Simulation summary

Compound; Space group; Case; Theory; Result
Bi1 K1 O6 Ti2; #99; -; vdW-DF3-opt1; volume 12.3 Å³ per atom
C4 V1 W3; #25; -; HISS+SOC; calculated band gap 0.00 eV
C3 Ga4; #166; +1.6% (0001) biaxial strain, out-of-plane dimension fixed; optB88-vdW; calculated smallest direct gap 0.957 eV
ordered W₀.₇₅Mo₀.₂₅S₂; #187; -; DFT-LDA; volume 17.2 Å³ per atom
Al2 N1 P1; #156; -; GAM; lowest optical phonon at the zone centre (negative if imaginary) 161.7 cm⁻¹
β-MoB; Cmcm; +1.6% biaxial strain in the (001) plane; rev-vdW-DF2; "density of states within about 0.2 eV of the Fermi level 0.496 states/eV per atom; mean Fermi velocity 5.558 10⁵ m/s; energy relative to the unstrained cell 9.229 meV/atom; mean in-plane stress, positive in tension 8.898 GPa"
Pb1 Se2; #205; +2.4% (111) biaxial strain; GGA-PBEsol; lowest optical phonon at the zone centre (negative if imaginary) 10.19 cm⁻¹
Al1 Cu2 Nb1; #99; -; MACE-MPA-0 (machine-learned potential); "shear modulus (Hill average) 62.62 GPa; Young's modulus (Hill average) 165.4 GPa; elastic constant C11 202.4 GPa; elastic constant C12 133.9 GPa; elastic constant C13 132.4 GPa; elastic constant C33 182.4 GPa"